DFT results

When N/Mo(100) (nitrogen coverage of 1.3 nm⁻², most stable position) is calculated with rev-vdW-DF2 (remark: run without spin, though it may be magnetic), the height h of N above the top atoms of the bare surface is 0.56 angstrom, the N–Mo NN distance is 2.15 angstrom and the N Bader charge is -1.33 e.

When the transition state for N diffusion into Al/Ru-terminated RuAl(110) (1.3 N/nm², most stable surface site ↔ most stable subsurface site within the top 2.15 Å) is calculated with rev-vdW-DF2, the height h of N above the top atoms of the bare surface is 0.08 angstrom, the N–Al NN distance is 1.82 angstrom, the N–Ru NN distance is 1.86 angstrom and the N Bader charge is -1.31 e.